DFT results

With HSE06, we obtain for MgZn5CdTe7 (space group Cm) a ⟨d⟩ from the Te site to its 4 NNs of 2.708 angstrom.

Calculations on LiHg2TlTe2Se2 (space group C2) with r²SCAN yield a ⟨d⟩ from the Te site to its 4 NNs of 2.824 angstrom.